Simulation summary

the elementary step CH3NC(CH3)O* + O* → CH3NC(CH2)O* + OH* on Ru(10-11) was studied in harmonic transition-state theory on r²SCAN+rVV10//rev-vdW-DF2 (remark: the same calculation in rev-vdW-DF2 missed its lab check on barriers; the barrier may be too low, as DFT didn't follow the whole path), where its log10 of the forward rate constant in s⁻¹ at 200 °C, per site at unit coverages equals 0.9, its log10 of the forward rate constant in s⁻¹ at 300 °C, per site at unit coverages equals 2.9, its log10 of the forward rate constant in s⁻¹ at 400 °C, per site at unit coverages equals 4.3 and its base-10 logarithm of the per-site reverse rate constant in s⁻¹ at 300 °C and unit coverages equals 5.0.
Within PBEsol (partly with r²SCAN force constants) + T-matrix and Boltzmann transport, an Y-on-Ga substitution (YGa) in zinc-blende AsGa (neutral, 1e20 defects/cm³) (remark: the same calculation in r2SCAN missed its lab check; from a small supercell, whose images affect the defect strongly) is found to have a defect contribution to the mean phonon scattering rate at 0.5 THz of 0.26 ns⁻¹, a defect contribution to the mean phonon scattering rate at 1 THz of 12 ns⁻¹, a defect contribution to the mean phonon scattering rate at 1.5 THz of 100 ns⁻¹, a defect contribution to the mean phonon scattering rate at 2 THz of 88 ns⁻¹, a defect contribution to the mean phonon scattering rate at 3 THz of 48 ns⁻¹ and a defect contribution to the mean phonon scattering rate at 4 THz of 5.4 ns⁻¹.